Simulation summary

| crystal | space group | case | functional | remark | E_vac − E_VBM [eV] |
|---|---|---|---|---|---|
| WMoS₂Se₂ | Cm | 2D form, 2 ML | r2SCAN+D3(BJ) | doubtful | 5.39 |
| Ga₃P₂Sb | P3m1 | (11-20) face, 7.9-Å-thick slab | DFT (LDA) | - | 5.12 |
| HfSTe | - | sheet, under +2% of biaxial strain in its plane | DFT-PBE | - | 4.77 |
| hafnium zirconium titanium sulfide (HfZrTiS₆) | R3 | 2D form, 2 ML | r2SCAN+D3(BJ) | - | 6.53 |
| GeSe₂ | Fdd2 | (010) face, 9.7-Å-thick slab | PBE+D3 | - | 5.80 |
| Cd₃SSe₂ | I-4m2 | (100) face, 8.6-Å-thick slab | DFT-r2SCAN | - | 6.04 |
| gallium aluminum arsenide (Ga₃AlAs₄) | Cm | (010) face, 8.2-Å-thick slab | HSE06@PBE | - | 5.44 |
| TaNbO5 | P21/m | (010) surface, 9.6 Å film | r2SCAN+D3(BJ)-ATM | - | 6.45 |